Simulation summary

Compound, Symmetry, System, measured, Method, Remark, Result
diaspore-type ScHO2, -, "neutral missing Sc atom, 32-atom cell, from the pure elements", -, PBE, -, formation energy 13.4 eV
perovskite CsCdF3, -, "Rb substituting for Cs, 1 in 8", -, PBE, -, lattice constant a 4.551 Å; mean distance from the doped site to its 12 nearest neighbours 3.185 Å; change in volume per atom -0.502 %
VW4Ge3Si7, Cm, -, -, PBEsol, "doubtful: the average over energy may be far from the value at the Fermi level itself, and can even change the other way", density of states within about 0.4 eV of the Fermi level 0.246 states/eV per atom
wolframite-type ScNbO4, P2/c, "(001) face, 7.6 Å film", -, PBEsol, -, ionization energy 6.5 eV
Al4B4N4SbAs3, P-6m2, -, -, PBE+D3(BJ), -, volume 16 Å³/atom
ordered In2.5Ga0.5AsN2, Cm, -, -, LDA, -, volume 18 Å³/atom
InP, -, "(110) face, 8.3 Å film", bulk InP (F-43m): band gap 1.34 eV (298 K), HSE06@PBE, -, calculated band gap 2.0 eV
ZrSiC2, R3m, -, -, PBE, -, mean electron effective mass 0.49 m_e
tetragonal SrTiO3, I4/mcm, "neutral O vacancy (6-fold site), 40-atom cell", -, PBE, doubtful, net spin moment of the cell 0.210 μB; largest spin moment on one atom 0.021 μB
Al2NP, Pmn21, -, -, SCAN, doubtful, mean electron effective mass 0.38 m_e
HfTe2, Fd-3m, "(001) face, 8.4 Å film", -, CHGNet 0.3.0 (machine-learned potential), -, surface energy 0.1 J/m2
2H-GaP, -, "neutral native P interstitial, 36-atom cell", -, PBEsol, doubtful, net spin moment of the cell 0.097 μB; largest spin moment on one atom 0.014 μB